DFT results

Task: estimate the r2SCAN meta-GGA result for the (110) surface of Ta2Pd3 (I4/mmm) (7.9 Å film).
Answer: average nearest-neighbor distance ⟨d_NN⟩ 2.699 Å, z_max − z_min of the slab's atomic positions 6.048 Å and separation of the closest pair of atoms 2.652 Å

Task: estimate the DFT (PBEsol) result for a (110) film of CoPt2Cu (around 8 angstroms thick, outermost cobalt swapped out for aluminum).
Answer: average nearest-neighbor distance ⟨d_NN⟩ 2.554 Å, out-of-plane distance between the outermost atoms 5.773 Å and shortest interatomic distance between a substituted site and the remainder of the film 2.540 Å

Q: What does HSE06 hybrid DFT give for the (001) surface of Rb2TlBr3 (Immm) (21.5 Å film)?
A: The average nearest-neighbor distance ⟨d_NN⟩ is 3.380 Å, the z_max − z_min of the slab's atomic positions is 19.28 Å and the separation of the closest pair of atoms is 3.311 Å.

Q: What does HSE06 hybrid DFT give for the (010) surface of In3Ga2P3Sb2 (Cm) (4.2 Å film)?
A: The average nearest-neighbor distance ⟨d_NN⟩ is 2.447 Å, the z_max − z_min of the slab's atomic positions is 3.644 Å and the separation of the closest pair of atoms is 2.293 Å.

Q: What does r2SCAN meta-GGA give for the (100) surface of Ti2NbCN2 (I4mm, No. 107) (slab thickness = 4.6 Å)?
A: The average nearest-neighbor distance ⟨d_NN⟩ is 2.053 Å, the z_max − z_min of the slab's atomic positions is 3.136 Å and the separation of the closest pair of atoms is 1.973 Å.

Task: estimate the HSE06 hybrid DFT result for the (010) surface of In2GaAl2As5 (Imm2, No. 44) (slab thickness = 6.2 Å).
Answer: average nearest-neighbor distance ⟨d_NN⟩ 2.501 Å, z_max − z_min of the slab's atomic positions 4.711 Å and separation of the closest pair of atoms 2.448 Å

Task: estimate the r2SCAN meta-GGA result for the (110) surface of Pd3In2Sb (Cmcm, No. 63) (slab thickness = 12.2 Å).
Answer: average nearest-neighbor distance ⟨d_NN⟩ 2.688 Å, z_max − z_min of the slab's atomic positions 10.46 Å and separation of the closest pair of atoms 2.654 Å

Q: What does r2SCAN meta-GGA give for the (110) surface of Ta4WCr (P4/mmm) (4.5 Å film)?
A: The average nearest-neighbor distance ⟨d_NN⟩ is 2.531 Å, the z_max − z_min of the slab's atomic positions is 2.129 Å and the separation of the closest pair of atoms is 2.434 Å.

Q: What does r2SCAN meta-GGA give for the (010) surface of TiCo (Pnma, No. 62) (slab thickness = 10.2 Å)?
A: The average nearest-neighbor distance ⟨d_NN⟩ is 2.354 Å, the z_max − z_min of the slab's atomic positions is 8.132 Å and the separation of the closest pair of atoms is 2.306 Å.

Task: estimate the r2SCAN meta-GGA result for the (100) surface of ZrNi2Al5 (I4/mmm, No. 139) (slab thickness = 6.0 Å).
Answer: average nearest-neighbor distance ⟨d_NN⟩ 2.477 Å, z_max − z_min of the slab's atomic positions 4.146 Å and separation of the closest pair of atoms 2.311 Å

Q: What does r²SCAN+D3(BJ) give for a sheet of TaPt2SSe5 (Cm, No. 8) (thickness 1 layer)?
A: The average nearest-neighbor distance ⟨d_NN⟩ is 2.465 Å, the out-of-plane distance between the outermost atoms is 3.466 Å, the a-axis length is 3.595 Å and the b is 18.29 Å.

Q: What does r2SCAN meta-GGA give for the (10-10) surface of Ti6CuGa2 (P-62m, No. 189) (slab thickness = 18.8 Å)?
A: The average nearest-neighbor distance ⟨d_NN⟩ is 2.623 Å, the z_max − z_min of the slab's atomic positions is 17.45 Å and the separation of the closest pair of atoms is 2.491 Å.

Task: estimate the r2SCAN meta-GGA result for the (11-20) surface of WCuAl (P3112) (8.8 Å film).
Answer: average nearest-neighbor distance ⟨d_NN⟩ 2.568 Å, z_max − z_min of the slab's atomic positions 7.778 Å and separation of the closest pair of atoms 2.517 Å

Q: What does DFT (PBEsol) give for the (010) surface of Au3In2Sn (P21/m, No. 11) (slab thickness = 7.7 Å)?
A: The average nearest-neighbor distance ⟨d_NN⟩ is 2.765 Å, the z_max − z_min of the slab's atomic positions is 6.120 Å and the separation of the closest pair of atoms is 2.743 Å.

Q: What does r2SCAN meta-GGA give for the (0001) surface of Ag2CuAl2 (R-3m, No. 166) (slab thickness = 10.7 Å)?
A: The average nearest-neighbor distance ⟨d_NN⟩ is 2.653 Å, the z_max − z_min of the slab's atomic positions is 8.397 Å and the separation of the closest pair of atoms is 2.570 Å.

Q: What does r2SCAN meta-GGA give for the (10-10) surface of Sc4AgIn2Ga (R-3m, No. 166) (slab thickness = 4.2 Å)?
A: The average nearest-neighbor distance ⟨d_NN⟩ is 2.835 Å, the z_max − z_min of the slab's atomic positions is 3.366 Å and the separation of the closest pair of atoms is 2.705 Å.